{"compound": "Σ19 (532)[-111] STGB in fcc Ir", "method": "r2SCAN", "remark": "not checked against measurements", "ideal work of separation [J/m2]": 4.61}
{"compound": "the Σ11 (441)/(-2-25)[1-10] asymmetric tilt grain boundary in fcc Au", "method": "r2SCAN", "remark": "not checked against measurements; a lower structure may exist; the work of separation may be too high; may not be converged; may depend on the cell's size", "ideal work of separation [J/m2]": 1.71}
{"compound": "the (50-52)[1-210] symmetric tilt grain boundary in hcp Ru", "method": "RPBE", "remark": "not checked against measurements", "ideal work of separation [J/m2]": 4.15}
{"compound": "Σ = 29 [001] (730) symmetrical tilt boundary of f.c.c. copper", "method": "r2SCAN", "remark": "not checked against measurements", "ideal work of separation [J/m2]": 2.79}
{"compound": "Σ33 (714)[11-2] symmetric tilt grain boundary in CsCl-type RuAl", "method": "RPBE", "remark": "not checked against measurements; the work of separation may be too high", "ideal work of separation [J/m2]": 3.06}
{"compound": "the Σ51 (551)[1-10] symmetric tilt grain boundary in bcc W", "method": "r2SCAN", "remark": "not checked against measurements; may depend on the cell's size", "ideal work of separation [J/m2]": 5.14}
{"compound": "Σ73 (981)[-111] symmetric tilt grain boundary in bcc Mo", "method": "PBEsol", "remark": "not checked against measurements", "ideal work of separation [J/m2]": 5.02}
{"compound": "the Σ3 (111)[1-10] symmetric tilt grain boundary in diamond-cubic Ge", "method": "r2SCAN", "remark": "not checked against measurements; may not be converged", "ideal work of separation [J/m2]": 2.56}
{"compound": "the Σ21 (111) twist grain boundary in fcc Rh", "method": "PBEsol", "remark": "not checked against measurements", "ideal work of separation [J/m2]": 4.19}
{"compound": "Σ33 (118)[1-10] CSL symmetric tilt grain boundary in Al (fcc)", "method": "PBEsol", "remark": "not checked against measurements", "ideal work of separation [J/m2]": 1.74}
{"compound": "boundary of a (11-25) twin in WC (structure type WC)", "method": "r2SCAN", "remark": "not checked against measurements", "ideal work of separation [J/m2]": 5.22}
{"compound": "Σ3 (111)[1-10] symmetric tilt grain boundary in CsCl-type RhAl", "method": "RPBE", "remark": "not checked against measurements", "ideal work of separation [J/m2]": 2.63}
{"compound": "Σ27 (552)[1-10] symmetric tilt grain boundary in CsCl-type NiAl", "method": "RPBE", "remark": "not checked against measurements; the cut leaves faces that lie above the crystal's plain ones", "ideal work of separation [J/m2]": 2.38}
{"compound": "the Σ13 (31-40) twin boundary in WC-type MoP", "method": "PBEsol", "remark": "not checked against measurements", "ideal work of separation [J/m2]": 4.06}
{"compound": "the C11b MoSi2(110) / 7.1 O atoms per nm² / C11b MoSi2(110) junction", "system": "listed from the bottom up, close-packed rows parallel", "method": "RPBE", "remark": "the same calculation in r2SCAN missed its lab check; an idealized interface; a lower structure may exist", "smallest work of separation among the possible fracture planes [J/m2]": 1.65}